Computed values

- triclinic SrAgS2O8 in P-1, triclinic: DFT (r2SCAN) elastic stiffness constant C24 -1.1 GPa, elastic stiffness constant C25 -3.9 GPa, elastic stiffness constant C26 1.1 GPa, elastic stiffness constant C34 -14.6 GPa, elastic stiffness constant C35 -1.7 GPa, elastic stiffness constant C36 1.3 GPa
- monoclinic Al2Au2Cu3 in C2/m, monoclinic: DFT (r2SCAN) elastic stiffness constant C11 228 GPa, elastic stiffness constant C12 131 GPa, elastic stiffness constant C13 96.3 GPa, elastic stiffness constant C22 164 GPa, elastic stiffness constant C23 138 GPa, elastic stiffness constant C33 188 GPa
- monoclinic Cu3RuLa2 in Cm, monoclinic: DFT (r2SCAN) elastic stiffness constant C44 21.9 GPa, elastic stiffness constant C55 14.3 GPa, elastic stiffness constant C66 14.9 GPa, elastic stiffness constant C15 17.0 GPa, elastic stiffness constant C25 12.5 GPa, elastic stiffness constant C35 2.2 GPa
- monoclinic Ni9YSi3 in C2/m, monoclinic: DFT (r2SCAN) elastic stiffness constant C44 105 GPa, elastic stiffness constant C55 64.2 GPa, elastic stiffness constant C66 71.6 GPa, elastic stiffness constant C15 -6.0 GPa, elastic stiffness constant C25 -19.2 GPa, elastic stiffness constant C35 9.0 GPa
- tetragonal InPt2Y5 in I4/mcm, tetragonal: DFT (r2SCAN) elastic stiffness constant C11 84.8 GPa, elastic stiffness constant C12 69.7 GPa, elastic stiffness constant C13 50.3 GPa, elastic stiffness constant C33 85.9 GPa, elastic stiffness constant C44 27.0 GPa, elastic stiffness constant C66 28.3 GPa
- tetragonal AlBeNa4Si4O12Cl in I-4, tetragonal: DFT (r2SCAN) elastic stiffness constant C16 -2.2 GPa
- orthorhombic TaZrB3 in Cmcm, orthorhombic: DFT (r2SCAN) elastic stiffness constant C44 228 GPa, elastic stiffness constant C55 269 GPa, elastic stiffness constant C66 258 GPa
- Cs6US6 in R-3: r2SCAN+rVV10 elastic stiffness constant C15 -3.4 GPa
- monoclinic PtMg11Y in C2/m, monoclinic: DFT (r2SCAN) elastic stiffness constant C46 -0.8 GPa
- BaMgCrF7 in P21/c: r2SCAN+U elastic stiffness constant C44 36.2 GPa, elastic stiffness constant C55 36.1 GPa, elastic stiffness constant C66 42.0 GPa, elastic stiffness constant C15 8.4 GPa, elastic stiffness constant C25 -5.6 GPa, elastic stiffness constant C35 7.2 GPa
- Sc6AsSe3S2 in C2/m: DFT (r2SCAN) elastic stiffness constant C44 72.3 GPa, elastic stiffness constant C55 72.4 GPa, elastic stiffness constant C66 53.7 GPa, elastic stiffness constant C15 -25.2 GPa, elastic stiffness constant C25 24.9 GPa, elastic stiffness constant C35 -0.2 GPa
- monoclinic Ca2As3 in P2/c, monoclinic: DFT (r2SCAN) elastic stiffness constant C11 80.6 GPa, elastic stiffness constant C12 36.6 GPa, elastic stiffness constant C13 21.3 GPa, elastic stiffness constant C22 87.1 GPa, elastic stiffness constant C23 21.9 GPa, elastic stiffness constant C33 87.1 GPa
- MgInTiS4 in Imma: DFT (r2SCAN) elastic stiffness constant C11 119 GPa, elastic stiffness constant C12 41.3 GPa, elastic stiffness constant C13 58.1 GPa, elastic stiffness constant C22 126 GPa, elastic stiffness constant C23 69.9 GPa, elastic stiffness constant C33 105 GPa
- monoclinic ScOF in P2_1/c, monoclinic: DFT (r2SCAN) elastic stiffness constant C46 -14.5 GPa
- Ba3In4Ge4 in Immm: DFT (r2SCAN) (remark: elastically unstable) elastic stiffness constant C44 -6.3 GPa, elastic stiffness constant C55 6.1 GPa, elastic stiffness constant C66 16.3 GPa
- monoclinic TiHf3Sc2N6 in C2/m, monoclinic: DFT (r2SCAN) elastic stiffness constant C44 204 GPa, elastic stiffness constant C55 173 GPa, elastic stiffness constant C66 172 GPa, elastic stiffness constant C15 11.8 GPa, elastic stiffness constant C25 -6.4 GPa, elastic stiffness constant C35 -3.3 GPa
- triclinic V4OF11 in P1, triclinic: r2SCAN+U elastic stiffness constant C45 1.4 GPa, elastic stiffness constant C46 0.6 GPa, elastic stiffness constant C56 7.5 GPa
- Ca2LaPdPt2Sn3 in Amm2: DFT (r2SCAN) elastic stiffness constant C44 43.8 GPa, elastic stiffness constant C55 50.2 GPa, elastic stiffness constant C66 34.8 GPa
- hexagonal Sn2PtRhMg4 in P-6m2, hexagonal: DFT (r2SCAN) elastic stiffness constant C11 187 GPa, elastic stiffness constant C12 112 GPa, elastic stiffness constant C13 27.7 GPa, elastic stiffness constant C33 152 GPa, elastic stiffness constant C44 43.1 GPa
- tetragonal CuNi6W in P4/mmm, tetragonal: DFT (r2SCAN) elastic stiffness constant C11 321 GPa, elastic stiffness constant C12 193 GPa, elastic stiffness constant C13 197 GPa, elastic stiffness constant C33 305 GPa, elastic stiffness constant C44 148 GPa, elastic stiffness constant C66 133 GPa
- orthorhombic GaRu2Sc8 in Imm2, orthorhombic: DFT (r2SCAN) elastic stiffness constant C11 112 GPa, elastic stiffness constant C12 62.9 GPa, elastic stiffness constant C13 67.8 GPa, elastic stiffness constant C22 129 GPa, elastic stiffness constant C23 64.1 GPa, elastic stiffness constant C33 130 GPa
- tetragonal GaMnAg2Se4 in I-4, tetragonal: r2SCAN+rVV10 elastic stiffness constant C11 67.1 GPa, elastic stiffness constant C12 57.5 GPa, elastic stiffness constant C13 53.4 GPa, elastic stiffness constant C33 64.6 GPa, elastic stiffness constant C44 12.5 GPa, elastic stiffness constant C66 17.7 GPa
- rhombohedral Pt2PdSr in R-3m, rhombohedral: DFT (r2SCAN) elastic stiffness constant C11 221 GPa, elastic stiffness constant C12 103 GPa, elastic stiffness constant C13 90.7 GPa, elastic stiffness constant C33 221 GPa, elastic stiffness constant C44 50.5 GPa, elastic stiffness constant C14 7.8 GPa
- tetragonal InZn2Ni3 in P4/mmm, tetragonal: DFT (r2SCAN) elastic stiffness constant C11 165 GPa, elastic stiffness constant C12 161 GPa, elastic stiffness constant C13 142 GPa, elastic stiffness constant C33 185 GPa, elastic stiffness constant C44 94.4 GPa, elastic stiffness constant C66 96.3 GPa